First-principles data

Within r2SCAN+rVV10, a C atom (bonded to O and 2 C) of intact adsorbed hexafluoroacetylacetone (enol) on amorphous HfO2 surface at a coverage of 6.7 OH per nm² (coverage 0.84 × 10¹⁴ cm⁻²) (remark: one small patch, and a learned potential made the glass; at best metastable, as a reacted form is lower; a bond of the surface opens) is found to have a r(C-O) of 1.31 Å, a shortest C–C bond length of 1.34 Å, a max. C-C bond distance of 1.51 Å and a z − z(top heavy atom of the adsorbate-free surface) of -0.2 Å. A C atom (in CO; bonded to O, and to 3 W of the surface) of the adsorbed product of the step W(CO)6 → W(CO)5* + CO* on uncovered (110) face of tungsten (coverage 0.88 × 10¹⁴ cm⁻²) was studied in r2SCAN+rVV10 (remark: the product may have lower forms), where its r(C-O) equals 1.27 Å, its length of the shortest bond from carbon to surface tungsten equals 1.95 Å, its longest adsorbate–surface C–W bond equals 2.39 Å and its z − z(top heavy atom of the adsorbate-free surface) equals 1.4 Å. Within HSE06 at r2SCAN's lattice, the Al–C complex (AlSi–CSi) in alpha-quartz silicon(IV) oxide [P3221, no. 154] (C1 geometry, q = -1) is found to have a defect bond length d_C-O (shortest) of 1.321 Å. Within r2SCAN+rVV10, a C atom (in C10H10Co2O4; bonded to O and Co, and to Ir of the surface) of reacted dicobalt hexacarbonyl tert-butylacetylene (split into C10H10Co2O4 (on Ir), CO (on Ir and O) and CO2 (with O from the slab, with no bond to the surface)) on Ir(111)-(2×2)-O (θ = 1/4, fcc sites) (coverage 0.98 × 10¹⁴ cm⁻²) (remark: other products may be lower) is found to have a r(C-O) of 1.18 Å, a r(C-Co) of 1.95 Å, a C(adsorbate)-Ir(surface) bond distance of 1.97 Å and a z − z(top heavy atom of the adsorbate-free surface) of 0.7 Å. A C atom (bonded to O, and to 2 Mo of the surface) of intact adsorbed CO on Mo(110), with half a layer of O in threefold hollows (2×1) (coverage 0.89 per nm²) was studied in r2SCAN+rVV10, where its r(C-O) equals 1.16 Å, its length of the shortest bond from carbon to surface molybdenum equals 2.01 Å, its longest adsorbate–surface C–Mo bond equals 2.54 Å and its z − z(top heavy atom of the adsorbate-free surface) equals 0.7 Å. Within r2SCAN+rVV10, a C atom (in C5O5W; bonded to O and W, and to 3 Co of the surface) of reacted W(CO)6 (split into C5O5W (on Co) and CO (on Co)) on uncovered (0001) face of cobalt (coverage 1.19 × 10¹⁴ cm⁻²) (remark: other products may be lower) is found to have a r(C-O) of 1.22 Å, a r(C-W) of 2.16 Å, a length of the shortest bond from carbon to surface cobalt of 2.00 Å, a longest adsorbate–surface C–Co bond of 2.27 Å and a z − z(top heavy atom of the adsorbate-free surface) of 1.7 Å.